Li$_3$Tl$_3$MnCl$_8$ (space group R$\bar{3}$m) by r2SCAN+U+rVV10 → magnitude of the spin contribution to the manganese magnetic moment in the presence of SOC 4.51 μ_B
Ra$_2$Ce$_2$O$_5$ (space group Pbam) by r2SCAN+U → magnitude of the spin contribution to the cerium magnetic moment in the presence of SOC 0.78 μ_B
MnPd$_8$Pt$_2$ (space group C2/m) by r²SCAN → magnitude of the spin contribution to the manganese magnetic moment in the presence of SOC 4.18 μ_B, magnitude of the spin contribution to the palladium magnetic moment in the presence of SOC 0.22 μ_B, magnitude of the spin contribution to the platinum magnetic moment in the presence of SOC 0.20 μ_B, total spin magnetic moment with spin-orbit coupling 6.34 μB per formula unit
CsRb$_2$NpBr$_8$ (space group P2/m) by r2SCAN+rVV10 → magnitude of the spin contribution to the neptunium magnetic moment in the presence of SOC 2.79 μ_B
Y$_3$ScSb$_2$ (space group Ibam) by r2SCAN+rVV10 → magnitude of the spin contribution to the scandium magnetic moment in the presence of SOC 0.24 μ_B, total spin magnetic moment with spin-orbit coupling 0.55 μB per formula unit
Na4NpTa3N8 (space group R-3m) by r²SCAN → magnitude of the spin contribution to the neptunium magnetic moment in the presence of SOC 1.54 μ_B, total spin magnetic moment with spin-orbit coupling 1.87 μB per formula unit
NiCr$_2$PaO$_8$ (space group I$\bar{4}$m2) by r2SCAN+U → magnitude of the spin contribution to the nickel magnetic moment in the presence of SOC 1.75 μ_B, total spin magnetic moment with spin-orbit coupling 1.00 μB per formula unit
CmZnAl$_3$ (space group I4mm) by r²SCAN → magnitude of the Cm spin magnetic moment with spin-orbit coupling 6.78 μ_B
Tl4Y3UTe8 (space group R-3m, #166) by r2SCAN+rVV10 → magnitude of the spin contribution to the uranium magnetic moment in the presence of SOC 2.59 μ_B
RaCoCm$_2$S$_5$ (space group I4/mcm) by r²SCAN → magnitude of the spin contribution to the cobalt magnetic moment in the presence of SOC 2.28 μ_B, magnitude of the Cm spin magnetic moment with spin-orbit coupling 6.54 μ_B
Cs2NaGdAt6 (space group Fm-3m) by r2SCAN+rVV10 → magnitude of the spin contribution to the gadolinium magnetic moment in the presence of SOC 6.98 μ_B, total spin magnetic moment with spin-orbit coupling 6.99 μB per formula unit
CsRbNpO4 (space group I4mm) by r2SCAN+U → magnitude of the spin contribution to the neptunium magnetic moment in the presence of SOC 0.90 μ_B
FrMnF4·2H2O (space group C2/c) by r2SCAN+U → magnitude of the spin contribution to the manganese magnetic moment in the presence of SOC 3.29 μ_B, total spin magnetic moment with spin-orbit coupling 4.00 μB per formula unit
SrPa2Se5 (space group I4/mcm) by r2SCAN+rVV10 → magnitude of the spin contribution to the protactinium magnetic moment in the presence of SOC 0.75 μ_B, total spin magnetic moment with spin-orbit coupling 1.86 μB per formula unit
Th2Ni17-type Yb$_2$Fe$_{17}$ by r²SCAN → magnitude of the spin contribution to the ytterbium magnetic moment in the presence of SOC 0.17 μ_B, total spin magnetic moment with spin-orbit coupling 45.03 μB per formula unit
Fe3Ni2Pt2 (space group C2/m) by r²SCAN → magnitude of the spin contribution to the iron magnetic moment in the presence of SOC 3.12 μ_B, magnitude of the spin contribution to the nickel magnetic moment in the presence of SOC 0.76 μ_B, magnitude of the spin contribution to the platinum magnetic moment in the presence of SOC 0.41 μ_B, total spin magnetic moment with spin-orbit coupling 11.22 μB per formula unit
CsAcCoO4 (space group P21/m) by r2SCAN+U → magnitude of the spin contribution to the cobalt magnetic moment in the presence of SOC 2.93 μ_B, magnitude of the spin contribution to the oxygen magnetic moment in the presence of SOC 0.38 μ_B
Rb2NpBr2Cl4 (space group I4/mmm) by r2SCAN+U → magnitude of the spin contribution to the neptunium magnetic moment in the presence of SOC 2.74 μ_B
CoZnSn (space group P2$_1$/m) by r²SCAN → magnitude of the spin contribution to the cobalt magnetic moment in the presence of SOC 1.35 μ_B, total spin magnetic moment with spin-orbit coupling 1.26 μB per formula unit
Fr2KCmF6 (space group I4/m) by r²SCAN → magnitude of the Cm spin magnetic moment with spin-orbit coupling 6.18 μ_B, total spin magnetic moment with spin-orbit coupling 6.83 μB per formula unit
Tl$_2$Ce$_2$NpS$_6$ (space group C2/m) by r2SCAN+rVV10 → magnitude of the spin contribution to the cerium magnetic moment in the presence of SOC 0.93 μ_B, magnitude of the spin contribution to the neptunium magnetic moment in the presence of SOC 2.84 μ_B, total spin magnetic moment with spin-orbit coupling 4.85 μB per formula unit
PuI$_4$ (plutonium(IV) iodide) (space group P$\bar{1}$) by r2SCAN+rVV10 → magnitude of the spin contribution to the plutonium magnetic moment in the presence of SOC 4.20 μ_B, magnitude of the spin contribution to the iodine magnetic moment in the presence of SOC 0.07 μ_B
CmOI (space group P4/nmm) by r2SCAN+rVV10 → magnitude of the Cm spin magnetic moment with spin-orbit coupling 6.18 μ_B
HfMnCo$_2$Ir$_2$Al$_2$ (space group P$\bar{4}$m2) by r²SCAN → magnitude of the spin contribution to the manganese magnetic moment in the presence of SOC 3.35 μ_B, magnitude of the spin contribution to the cobalt magnetic moment in the presence of SOC 1.23 μ_B, total spin magnetic moment with spin-orbit coupling 5.06 μB per formula unit
Ra$_3$Ni$_2$H$_{12}$ (space group P$\bar{3}$m1) by r²SCAN → magnitude of the spin contribution to the nickel magnetic moment in the presence of SOC 0.34 μ_B
RbNpI$_4$ (space group P$\bar{1}$) by r2SCAN+rVV10 → magnitude of the spin contribution to the neptunium magnetic moment in the presence of SOC 3.70 μ_B, total spin magnetic moment with spin-orbit coupling 3.89 μB per formula unit
TaMn$_4$Ir (space group F$\bar{4}$3m) by r²SCAN → magnitude of the spin contribution to the manganese magnetic moment in the presence of SOC 2.81 μ_B, magnitude of the spin contribution to the iridium magnetic moment in the presence of SOC 0.23 μ_B
CeBi2MnO6 (space group R3) by r2SCAN+U → magnitude of the spin contribution to the manganese magnetic moment in the presence of SOC 4.21 μ_B, total spin magnetic moment with spin-orbit coupling 4.99 μB per formula unit
Ti$_2$Mn$_2$Ir$_2$GaGe (space group P$\bar{4}$m2) by r²SCAN → magnitude of the spin contribution to the manganese magnetic moment in the presence of SOC 3.56 μ_B
Rb$_3$Pb$_2$NpTe$_6$ (space group C2/m) by r2SCAN+rVV10 → magnitude of the spin contribution to the neptunium magnetic moment in the presence of SOC 3.04 μ_B
CeYbCuTe3 (space group Cmcm) by r2SCAN+rVV10 → magnitude of the spin contribution to the cerium magnetic moment in the presence of SOC 1.05 μ_B
Ba2PdCmO6 (space group Fm-3m) by r²SCAN → magnitude of the Cm spin magnetic moment with spin-orbit coupling 5.29 μ_B, total spin magnetic moment with spin-orbit coupling 5.81 μB per formula unit